DFT results

Calculations on CdHgSe₂ (cadmium mercury selenide) [R3m] with PBEsol yield an incompressibility of 52 GPa.